DFT results

compound	symmetry	system	method	remark	surface energy [J/m2]
tetragonal pentaniobium trisilicide (001)	I4/mcm	-	r2SCAN	-	2.2
orthorhombic K3InSb2 (110)	Ibam	-	r2SCAN+rVV10	-	0.3
tetragonal Ti2VO6 (210)	P4_2/mnm	-	r2SCAN+U+rVV10	may be polar	1.2
B82-Zr2Al (0001)	-	-	r2SCAN	-	1.9
orthorhombic BZBP (100)	Pmn2_1	-	r2SCAN	perhaps lowered by a distortion	0.9
Ti2CuGa	P4/mmm	(311) surface	PBEsol	-	2.0
TiNb2	Cmcm	(131) surface	PBEsol	-	2.1
Ag2CdGeS4	Pc	(010) surface	r2SCAN+rVV10	-	0.4
tetragonal BeZnGe2As4 (110)	I-4	-	r2SCAN	perhaps lowered by a distortion	0.9
hexagonal PdBi (11-20)	P6_3/mmc	-	r2SCAN	-	0.8
antiperovskite trisodium oxybromide (310)	-	-	r2SCAN	-	0.5
monoclinic Cs12Hg12GaSb11Se36 (010)	Cm	-	r2SCAN	-	0.2